Formula, Space group, Case, Method, Remark, Electron effective mass [electron masses]
orthorhombic Pb₂Cs₂Cl₃Br₃, Pmm2, -, r2SCAN, doubtful: the result may have an error that comes from the set-up or the analysis, 0.26
monoclinic Zn₂HgCdS₄, Cm, -, TPSS, -, 0.13
BaSrTi2O6, P4/mmm, on the lattice of BaSrHf2O6, PBEsol, -, 0.64
AlN, F-43m, at 3 GPa, optB88-vdW, -, 0.38
tetragonal Al₃Ga₂In₂P₇, I4̄m2, [001] axis strained uniaxially by -1%, PBEsol, -, 0.34
trigonal In₂YLuO₆, P3m1, 9 GPa, PBEsol, -, 0.30
orthorhombic Ta₂O₅, Pmmn, [001] axis strained uniaxially by +1.5%, GLLB-SC, -, 0.61
tetragonal SnPbTl₂I₆, P4/mmm, -, r2SCAN+rVV10, -, 0.11
ScCu3Se3, R-3, at 5 GPa, r2SCAN, -, 0.91
YAlN2, P3m1, -1.6% biaxial strain in the (0001) plane, PBE, -, 0.34
ZrSi5C6, R3, -, GFN1-xTB (tight binding), -, 4.01
cubic perovskite YAlO3, Pm-3m, -, PW91, -, 0.47